Calculated properties

orthorhombic BaCu2P4(010) surface [Fddd], 7.5 Å thick film
functional: PET-OMAD-S (machine-learned potential)
specific surface energy: 0.70 J m-2

hexagonal B6MoZr2(10-10) surface [P6/mmm], 18.6 Å thick film
functional: SevenNet-0 (machine-learned potential)
specific surface energy: 2.52 J m-2

orthorhombic O3SiZn [Pnc2]
functional: hybrid DFT (HSE06)
calculated electronic band gap: 4.79 eV

monoclinic Ca4IrPt(001) surface [C2/c], 10.5 Å thick film
functional: DFT (LDA)
E_vac − E_F: 1.89 eV

tetragonal CuHf4Zr [P4/mmm], Sc dopant on a Zr site (Sc_Zr), on 1 of 4 sublattice sites
functional: PET-OMat-S (machine-learned potential)
substitution energy: 0.08 eV

tetragonal IrOTi3 [I4/mcm], Sb dopant on an Ir site (Sb_Ir), on 1 of 8 sublattice sites
functional: DFT (r2SCAN)
lattice constant a: 5.667 angstrom
c-axis lattice parameter: 8.456 angstrom
average nearest-neighbor distance at the 8-coordinate dopant site: 2.817 angstrom
relative change in mean atomic volume: 1.053 %

PdRh, thin (11-20)-oriented layer, roughly 10 Å in thickness, outermost Pd sites occupied by Pt
functional: DFT (PBEsol)
E_vac − E_F: 5.16 eV

tetragonal Nb4Pd5 [I4/mmm], neutral vacant Pd site (Va_Pd) (next to 6 Nb and 6 Pd), calculated in a cell of 27 atoms
functional: r2SCAN+SOC
density of electronic states g(E) within roughly 0.4 eV on either side of the Fermi level: 0.784 states/eV per atom

Pd6SnTe2 [I4mm]
functional: DFT (r2SCAN)
density of electronic states g(E) within roughly 0.2 eV on either side of the Fermi level: 0.401 states/eV per atom

Ni2AgCuIn8 [P422], Co substituting for Ni (site 2 of 2), 1 in 4
functional: r2SCAN+rVV10
substitution energy: 0.73 eV

trigonal Co3RhRu2(11-20) surface [P3m1], 6.6 Å thick film
functional: DFT (PBEsol)
mean nearest-neighbour distance: 2.431 angstrom
geometric slab thickness excluding atomic radii: 5.222 angstrom
min. internuclear distance: 2.329 angstrom

β1-AlCu3, Ag dopant on a Cu site (Ag_Cu) (next to 8 Cu), on 1 of 24 sublattice sites
functional: DFT (r2SCAN)
density of electronic states g(E) within roughly 0.4 eV on either side of the Fermi level: 0.264 states/eV per atom

trigonal Ba2HN(11-20) surface [P-3m1], 5.8 Å thick film
functional: hybrid DFT (HSE06)
electron affinity: 1.07 eV

Sc3RuGa2Al3 [P31m], neutral Al vacancy, 27-atom cell
functional: DFT (r2SCAN)
density of electronic states g(E) within roughly 0.4 eV on either side of the Fermi level: 0.559 states/eV per atom

orthorhombic Br3ClCs2Hg(100) surface [Immm], 10.9 Å thick film
functional: DFT (PBEsol)
ionization potential: 5.36 eV

monoclinic C6Hf2Nb3Ti(100) surface [C2/m], 14.3 Å thick film
functional: BEEF-vdW
E_vac − E_F: 3.82 eV

monoclinic Pb4Se2SnTe3 [Cm]
functional: hybrid DFT (HSE06)
calculated smallest valence-to-conduction band gap at the same k-point: 0.876 eV

NbCo9Al2 [P4/mmm], neutral N interstitial, 48-atom cell, from the pure elements
functional: MACE-MPA-0 (machine-learned potential)
defect formation energy: -0.27 eV

rhombohedral La3Pt4 [R-3], Pd dopant on a Pt site (Pd_Pt) (site 2 of 3), on 1 of 16 sublattice sites
functional: SOGGA
remark: doubtful: it includes the strain energy of another functional's geometry
substitution energy: 0.38 eV

rhombohedral AgMg4SrZn2 [R-3m]
functional: DFT (PBEsol)
elastic modulus C33: 42.30 GPa
elastic modulus C44: 18.82 GPa
ν (Hill average): 0.279

monoclinic BrNaO2(010) surface [P2_1/c], 11.3 Å thick film
functional: r2SCAN+SOC
calculated smallest valence-to-conduction band gap at the same k-point: 2.545 eV

Sc2Se [P-3m1], neutral O interstitial, 27-atom cell
functional: hybrid DFT (HSE06)
density of electronic states g(E) within roughly 0.4 eV on either side of the Fermi level: 0.711 states/eV per atom

orthorhombic Ca2Ga2O5 [Ima2]
functional: hybrid DFT (HSE06)
calculated largest gap near E_F: 4.024 eV
calculated highest occupied to lowest unoccupied eigenvalue gap: 4.024 eV

MgSeO3 [Pnma], P substituting for O (site 2 of 2), 1 in 24
functional: vdW-DF
M_tot per cell: 1 μB
max. atomic spin moment m_s: 0.616 μB

Ir2CoZn [P4mm]
functional: DFT (r2SCAN)
magnetic moment per atom: 0.40 μB/atom

monoclinic As2MoNb [Pc]
functional: PET-MAD-S 1.6 (machine-learned potential)
volume per atom: 16.9 Å³ per atom

rhombohedral ordered K0.5Li0.5TaO3 [R3]
functional: DFT (PBEsol)
formation enthalpy: -2.72 eV atom⁻¹

rhombohedral Al6Ge5 [R-3c], Cd dopant on a Ge site (Cd_Ge) (6-fold site), on 1 of 20 sublattice sites
functional: DFT (PBEsol)
substitution energy: 1.23 eV

orthorhombic BTa [Cmcm], Ti dopant on a Ta site (Ti_Ta), on 1 of 14 sublattice sites
functional: r2SCAN+SOC
remark: doubtful: it includes the strain energy of another functional's geometry
substitution energy: -0.36 eV

rhombohedral InPd2RhSc4 [R-3m], neutral In on the Pd site (In_Pd), 32-site supercell, all Δμ = 0 relative to the elemental phases
functional: hybrid DFT (HSE06)
remark: doubtful: it includes the strain energy of another functional's geometry
defect formation energy: 1.34 eV

cubic CoInIrSc [F-43m]
functional: PBEsol+SOC
density of electronic states g(E) within roughly 0.4 eV on either side of the Fermi level: 0.457 states/eV per atom

WV2O6 [P42/mnm], (001) surface, 17.2 Å film
functional: hybrid DFT (HSE06)
max. atomic spin moment m_s: 1.574 μB